Computed values

| compound | system | method | remark | result |
|---|---|---|---|---|
| melt-quenched amorphous InGaZnO4 (quench rate 3 K/ps) | O atom (bonded to 1 In, 1 Ga and 2 Zn at 1.88 to 2.29 Å), defect-free quenched configuration #5 | DFT-r2SCAN | such values missed their lab check; a learned potential made the glass | oxygen-17 quadrupolar coupling C_Q -2.34 MHz; EFG asymmetry parameter η 0.65 |
| a-SiO2 (4.1 OH/nm²) | reaction O-H* + MoO2Cl2 → O-MoO2Cl* + HCl at a full inhibitor layer of pinacolborane (bound by HBpin + H* → BC6H12O2* + H2; 2.8 per nm²), cell footprint 1.45 nm², gas pressure set to 10 Pa | transition-state theory on HSE06-D3(BJ)//r²SCAN+rVV10 | not checked against measurements; one patch of a glass that a learned potential made; the reference layer relaxed to a lower form; the slab has a lower form; with estimated vibrations | Arrhenius Ea of the reaction from the adsorbed state at 400 °C 1.76 eV; log10(k/s⁻¹) from the adsorbed state at 400 °C -0.9; log10 of the rate constant of the reverse reaction in s⁻¹ at 400 °C 11.7; log10 of the reactive sticking coefficient at 400 °C -14.3 |